DFT results

When GdPd2Ge2 (Fmmm, No. 69) is calculated with HISS, the calculated bandgap energy is 0.0 eV.
When Nb substituting for Sn in Ta2SnO6 (C2/c) (1 in 4) is calculated with HSE06 hybrid DFT, the lattice parameter a is 17.40 Å, the unit-cell parameter b is 4.848 Å, the lattice parameter c is 5.569 Å, the average distance from the impurity site to the 4 nearest atoms is 2.128 Å and the volumetric strain based on volume per atom is 0.340 %.
When a (0001) film of V4Mo (about 9 Å thick ({111} on the underlying cubic axes)) is calculated with DFT (PBEsol), the density of states within about 0.2 eV of the Fermi energy is 1.514 states/eV per atom.
When Pd on the Ru site (next to 1 Ag, 7 Al, 2 Co and 4 Ru) in Ru3CoAgAl5 (Cm, No. 8) (substitution level 1/9) is calculated with HSE06 hybrid DFT, the density of states within about 0.4 eV of the Fermi energy is 0.253 states/eV per atom, the spin polarization ratio near the Fermi energy is -0.58 %, the net μ_spin per cell is 8.638 μB and the max. atomic spin moment m_s is 2.479 μB.
When Ag substituting for Ir in Ti6IrPd (Pm-3) (1 in 4) is calculated with r2SCAN meta-GGA, the density of states within about 0.4 eV of the Fermi energy is 1.258 states/eV per atom.
We ran rVV10 on a two-dimensional crystal of SnGeTe3 (P-31m, No. 162) (1-layer-thick film) and found that its ΔH_f is 0.0 eV per atom.
We ran HSE06 hybrid DFT on TlMnCl3 (001) (Pnma, No. 62) (film 21.7 angstroms in thickness) and found that its E_surf is 0.1 J/m².
We ran HSE12 on V2Se3SH2 (Pm, No. 6) and found that its median ħω of optical transitions is 4.364 eV.
When ordered PbTe0.2Se0.8 (P-1, No. 2) is calculated with DFT (PBEsol), the V/N is 29 Å³ per atom.
When a neutral vacancy on the In sublattice (site 5 of 7) in In7P3As3Sb (Imm2, No. 44) (28-atom simulation cell, with respect to the elemental phases) is calculated with DFT-LDA (remark: doubtful: it includes the strain energy of another functional's geometry), the defect formation enthalpy ΔH_f is 4.1 eV.
When Ag3Sn4 (001) (C2/m, No. 12) (film 16.6 angstroms in thickness) is calculated with DFT (PBEsol) (remark: doubtful), the density of states within about 0.2 eV of the Fermi energy is 0.397 states/eV per atom.
When Mn4FeRh7Si4 (P-43m, No. 215) is calculated with DFT (PBEsol), the density of states within about 0.4 eV of the Fermi energy is 0.455 states/eV per atom, the spin polarization ratio near the Fermi energy is 23.05 % and the max. atomic spin moment m_s is 3.473 μB.
When ordered Rb0.5K0.5AgTe (11-20) (P-3m1, No. 164) (film 7.1 angstroms in thickness) is calculated with SG4 (remark: doubtful: it includes the strain energy of another functional's geometry), the E_surf is 0.3 J/m².
When Mg12CSe11 (Cc) (middle pair) is calculated with HSE06 hybrid DFT (remark: doubtful), the calculated largest energy gap near the Fermi level is 1.964 eV.
When Ta5VCrGa (Pmm2) is calculated with MACE-MPA-0 (machine-learned potential), the VRH shear modulus G is 59.39 GPa, the VRH Young's modulus is 157.3 GPa, the maximum zone-centre phonon frequency ω_max of the modelled cell is 145.2 cm-1, the enthalpy of mixing ΔH_mix from the Pm-3 end members V6CrGa and Ta6CrGa is 6.352 meV per atom, the VRH Poisson's ratio is 0.325 and the polycrystalline longitudinal sound velocity is 4.094 km s⁻¹.
We ran HSE06 hybrid DFT on MgMn2F6 (R-3, No. 148) and found that its lattice parameter a is 5.653 Å, its lattice parameter c is 15.25 Å, its theoretical density is 2.929 g cm⁻³, its average distance from each atom to its closest neighbor is 2.005 Å and its smallest interatomic separation is 1.992 Å.